First-principles data

one Au adatom on the Cu(111) surface biaxially compressed by 1.5%; transition-state theory on r2SCAN+rVV10 (remark: not checked against measurements; only a scale, as the barrier is under 3 kT); adatom hop rate per path along the easy diffusion direction at 25 °C: 1.4e+11 s⁻¹; adatom hop rate per path along the easy diffusion direction at 100 °C: 2.2e+11 s⁻¹; adatom hop rate per path along the easy diffusion direction at 250 °C: 3.5e+11 s⁻¹; adatom hop rate per path along the easy diffusion direction at 400 °C: 4.5e+11 s⁻¹
Ag adatom on Nb(100); transition-state theory on RPBE with r2SCAN+rVV10's prefactor (remark: the same calculation in r2SCAN+rVV10 missed its lab check on barriers); adatom hop rate per path along the easy diffusion direction at 25 °C: 450000 s⁻¹; adatom hop rate per path along the easy diffusion direction at 100 °C: 9.5e+06 s⁻¹; adatom hop rate per path along the easy diffusion direction at 250 °C: 3.1e+08 s⁻¹; adatom hop rate per path along the easy diffusion direction at 400 °C: 2.1e+09 s⁻¹
isolated Zn adatom on H-covered Ru(0001) (1 ML H, fcc sites); transition-state theory on rev-vdW-DF2 with r2SCAN+rVV10's prefactor (remark: the same calculation in r2SCAN+rVV10 missed its lab check on barriers); adatom hop rate per path along the easy diffusion direction at 25 °C: 1.6e+11 s⁻¹; adatom hop rate per path along the easy diffusion direction at 100 °C: 3.5e+11 s⁻¹
lone Cl ad-atom directly on InAs(110), with no layer in between; transition-state theory on rev-vdW-DF2 with r2SCAN+rVV10's prefactor (remark: the same calculation in r2SCAN+rVV10 missed its lab check on barriers); adatom hop rate per path along the easy diffusion direction at 25 °C: 2.7e+07 s⁻¹; adatom hop rate per path along the easy diffusion direction at 100 °C: 2.4e+08 s⁻¹; adatom hop rate per path along the easy diffusion direction at 250 °C: 2.9e+09 s⁻¹; adatom hop rate per path along the easy diffusion direction at 400 °C: 1.2e+10 s⁻¹
one Pt adatom on the Rh(111) surface biaxially compressed by 3%; transition-state theory on r2SCAN+rVV10 with PBEsol's prefactor (remark: not checked against measurements; the slab's magnetism may be an artefact); adatom hop rate per path along the easy diffusion direction at 25 °C: 8.1e+08 s⁻¹; adatom hop rate per path along the easy diffusion direction at 100 °C: 3.7e+09 s⁻¹; adatom hop rate per path along the easy diffusion direction at 250 °C: 2.1e+10 s⁻¹; adatom hop rate per path along the easy diffusion direction at 400 °C: 5.4e+10 s⁻¹
a single Ti adatom on Pd(111); transition-state theory on r2SCAN+rVV10 with PBEsol's prefactor (remark: this method missed its lab check on barriers; the slab's magnetism may be an artefact; only a scale, as the barrier is under 3 kT); adatom hop rate per path along the easy diffusion direction at 400 °C: 2.5e+11 s⁻¹
lone In ad-atom directly on ZrN(100), with no layer in between; transition-state theory on rev-vdW-DF2 with r2SCAN+rVV10's prefactor (remark: the same calculation in r2SCAN+rVV10 missed its lab check on barriers; the program warned about an electronic state); adatom hop rate per path along the easy diffusion direction at 25 °C: 5300 s⁻¹; adatom hop rate per path along the easy diffusion direction at 100 °C: 290000 s⁻¹; adatom hop rate per path along the easy diffusion direction at 250 °C: 2.7e+07 s⁻¹; adatom hop rate per path along the easy diffusion direction at 400 °C: 3.3e+08 s⁻¹
single Ta adatom on 3%-biaxially-tensile-strained graphene; transition-state theory on rev-vdW-DF2 with r2SCAN+rVV10's prefactor (remark: the same calculation in r2SCAN+rVV10 missed its lab check on barriers; a closer site of lower spin may have been missed); adatom hop rate per path along the easy diffusion direction at 25 °C: 1.3 s⁻¹; adatom hop rate per path along the easy diffusion direction at 100 °C: 410 s⁻¹; adatom hop rate per path along the easy diffusion direction at 250 °C: 290000 s⁻¹; adatom hop rate per path along the easy diffusion direction at 400 °C: 1.1e+07 s⁻¹
single adsorbed gold atom on (111)-oriented aluminum strained 1.5% in biaxial tension; transition-state theory on r2SCAN+rVV10 (remark: not checked against measurements); adatom hop rate per path along the easy diffusion direction at 25 °C: 9.4e+09 s⁻¹; adatom hop rate per path along the easy diffusion direction at 100 °C: 2.6e+10 s⁻¹
Zn adatom on Au(100); transition-state theory on PBEsol with r2SCAN+rVV10's prefactor (remark: the same calculation in r2SCAN+rVV10 missed its lab check on barriers); adatom hop rate per path along the easy diffusion direction at 25 °C: 23 s⁻¹; adatom hop rate per path along the easy diffusion direction at 100 °C: 4500 s⁻¹; adatom hop rate per path along the easy diffusion direction at 250 °C: 1.8e+06 s⁻¹; adatom hop rate per path along the easy diffusion direction at 400 °C: 5.1e+07 s⁻¹
a single In adatom on bare MgO(100); transition-state theory on HSE06//r2SCAN+rVV10 with r2SCAN+rVV10's prefactor (remark: the same calculation in r2SCAN+rVV10 missed its lab check on barriers; only a scale, as the barrier is under 3 kT); adatom hop rate per path along the easy diffusion direction at 25 °C: 1.3e+11 s⁻¹; adatom hop rate per path along the easy diffusion direction at 100 °C: 1.9e+11 s⁻¹; adatom hop rate per path along the easy diffusion direction at 250 °C: 2.9e+11 s⁻¹; adatom hop rate per path along the easy diffusion direction at 400 °C: 3.6e+11 s⁻¹
single W adatom on the Mo_0.75Ge_0.25 top layer of Mo(110); transition-state theory on r2SCAN+rVV10 (remark: not checked against measurements; the added element's arrangement is assumed); adatom hop rate per path along the easy diffusion direction at 25 °C: 2.2e-06 s⁻¹; adatom hop rate per path along the easy diffusion direction at 100 °C: 0.0088 s⁻¹; adatom hop rate per path along the easy diffusion direction at 250 °C: 120 s⁻¹; adatom hop rate per path along the easy diffusion direction at 400 °C: 22000 s⁻¹